First-principles data

compound & symmetry & theory & heat of formation [eV/atom] \\
\hline
CoNiCuAl$_{2}$ & P3m1, #156 & vdW-DF2 & -0.30 \\